Calculated properties

According to PBEsol, alpha-cristobalite silica [P4₁2₁2] has a density of 2.256 g cm⁻³, an average distance from each atom to its closest neighbor of 1.620 Å, a lattice parameter along the a axis of 5.026 Å, a c lattice constant of 7.003 Å and a minimum pair distance r_min around Si sites of 1.620 Å. In experiments on it, the density is 2.26 g/cm³ (cristobalite, X-ray density, phase in fly ash sintered at 1200 C, X-ray diffraction) and a = 4.969, c = 6.925 Å (α-cristobalite).
At the PBEsol level, MgZnO2 [P3m1] (+1.5% biaxial strain in the (0001) plane) shows a wavenumber of the lowest-lying optical phonon at the Brillouin zone centre (negative if imaginary) of 134.7 cm^-1 and a mean high-frequency relative permittivity of 3.844.
At the LDA level, Hf2TiSiO8 [I-4m2] (-1% biaxial strain in the (001) plane) shows a (001) out-of-plane strain of 0.687 %.
According to PET-OMat-S (machine-learned potential), Al4AsSb3 [R3m] (remark: without LO-TO splitting) has a highest optical phonon frequency at Γ of 351 cm^-1.
At the r2SCAN level, ThCu2Sn2 [P4/nmm] (+2% biaxial strain in the (001) plane) shows a (001) out-of-plane strain of -2.561 %.
At the PBEsol level, tetragonal Sr₂ZrRuO₆ [P4/mbm] (remark: doubtful: it includes the strain energy of another functional's geometry) shows an E_f of -2.62 eV per atom.
At the GLLB-SC level, Cd2ZnI6 [P-3m1] shows an effective mass of electrons of 0.44 m0.
According to MACE-MPA-0 (machine-learned potential), hexagonal La₂FeP₂Se [P-6m2] has a mean atomic volume of 31.3 Å^3/atom.
According to PBE, trigonal Ga₂PAs [P3m1] has a mean atomic volume of 22.2 Å^3/atom.
At the RPBE level, cubic SrMgTi₂O₆ [Fm-3m] (remark: doubtful) shows a directional harmonic mean hole mass ⟨1/mh*⟩⁻¹ of 1.346 m0.
At the GFN1-xTB (tight binding) level, orthorhombic GaAl₄As₅ [Imm2] (under uniaxial strain of +0.5% in the [001] direction) shows a mean atomic volume of 22.2 Å^3/atom.
According to PBEsol, tetragonal K₂ZrWO₆ [P4/mmm] has a DOS within ~0.2 eV of EF of 0.096 states/eV per atom.
According to r2SCAN, cubic Zr₃SiO₈ [P-43m] (under uniaxial strain of +1.2% in the [110] direction) has an effective mass of electrons of 2.94 m0.
At the PBE0+D3(BJ)-ATM level, ZnCdGaIn3O8 [R3m] shows a calculated smallest valence-to-conduction band gap at the same k-point of 3.530 eV.
According to HSE06, a sheet of vanadium disulfide (VS₂) (biaxial strain ε∥ = +1%) has an EA of 5.92 eV.
According to PBEsol, Zn2BiNbN4 [Pm] (-1.5% biaxial strain in the (010) plane) has a calculated smallest valence-to-conduction band gap at the same k-point of 1.085 eV.